r2SCAN predicts that Zn2SnO4 (P4122) with 6.25% of the Zn sites occupied by W (1.5×10²¹ cm⁻³) (periodic array of neutral dopants, site beside 6 O, at the undoped r2SCAN lattice, second-lowest competing form, site symmetry 2) (remark: not checked against measurements) has an energy relative to the preferred form with site symmetry 2 of 1.25 eV, a mean nearest-neighbor distance of W of 2.058 Å, a shortest nearest-neighbor distance of W of 1.995 Å, a longest nearest-neighbor distance of W of 2.134 Å and a displacement of W from the lattice site of 0.05 Å.
r2SCAN predicts that In2O3 (Ia-3) with Sc on 1.56% of the In sites (4.8×10²⁰ cm⁻³) (periodic array of neutral dopants, site beside 6 O, at the undoped r2SCAN lattice, a competing form, moved to the site beside 6 O, site symmetry -3) (remark: not checked against measurements) has an energy relative to the preferred form with site symmetry 2 of 0.05 eV, a mean nearest-neighbor distance of Sc of 2.142 Å and a displacement of Sc from the lattice site of 0.00 Å.